{"formula": "orthorhombic Sr2Cu2In", "sg": "Immm, orthorhombic", "xc": "r²SCAN", "first-neighbor distance r(Cu–Cu) [angstrom]": 2.56, "shortest Cu–In distance [angstrom]": 2.81, "shortest Sr–Cu distance [angstrom]": 3.21}